Simulation summary

| Formula | Symmetry | Case | experiment | Method | Result |
|---|---|---|---|---|---|
| In₃GaP₃As | Cm | on the lattice of In3GaP3Sb | - | r2SCAN meta-GGA | lowest zone-center optical phonon frequency (negative if imaginary) 55.24 cm-1 |
| InGa₅P₆ | P3m1 | - | - | GFN1-xTB (tight binding) | lowest zone-center optical phonon frequency (negative if imaginary) 39.69 cm-1 |
| Cs₂Ni₄Se₃S | Amm2 | - | - | GGA-PBEsol | lowest zone-center optical phonon frequency (negative if imaginary) 42.61 cm-1 |
| ZrPt₅ | Cmmm | - | - | EAM (force field) | lowest zone-center optical phonon frequency (negative if imaginary) 62.62 cm-1 |
| post-perovskite MgGeO3 | Cmcm | - | MgGeO3 (phase not stated): refractive index = 1.755 (at 589 nm, middle principal value) | r2SCAN meta-GGA | lowest zone-center optical phonon frequency (negative if imaginary) 127.9 cm-1; average ε_∞ 3.648; long-wavelength index of refraction (isotropic average) 1.910 |
| NaLiSe | P4/nmm | - | - | GGA-PBEsol | lowest zone-center optical phonon frequency (negative if imaginary) 100.0 cm-1; average ε_∞ 4.571; long-wavelength index of refraction (isotropic average) 2.138; birefringence (n_e − n_o) -0.034 |
| InGaSb₂ | C222 | - | - | MACE-MPA-0 (machine-learned potential) | lowest zone-center optical phonon frequency (negative if imaginary) 30.35 cm-1 |
| V₂Tl | I4/mmm | - | - | MACE-MPA-0 (machine-learned potential) | lowest zone-center optical phonon frequency (negative if imaginary) 94.83 cm-1 |